Compound, Symmetry, Case, Method, Remark, Result
HfO8Ti3, "P2/m, no. 10", "niobium-on-titanium substitution (site 1 of 2), 1 in 6", PBEsol, "doubtful: the moment doesn't fit the electron count, so bands are partly filled on this k-mesh", net spin moment of the cell 0.527 μB; largest spin moment on one atom 0.123 μB
CoPdSi2, "P21, no. 4", "(100) surface plane, 9.2 Å film", PBE, -, density of states within about 0.2 eV of the Fermi level 0.438 states/eV per atom
CaSb2Zn2, "P-3m1, no. 164", -, PBE, -, formation energy -0.45 eV per atom
TiVSi2, Immm, "(100) surface, 6.8 Å film", r2SCAN, -, work function 4.03 eV
N3NaSi2, "Cmc21, no. 36", "(110) surface plane, 14.3 Å film", PBE, -, electron affinity 1.19 eV
N2Na3O6P, "Imm2, no. 44", "(010) surface plane, 15.7 Å film", r2SCAN, -, surface energy 0.26 J/m²
HgTe2Zn, "R3m, no. 160", "(11-20) surface plane, 8.9 Å film", HSE06, -, electron affinity 3.68 eV
Al3GeMo3Si2, "C2, no. 5", -, PBEsol, -, formation energy -0.41 eV per atom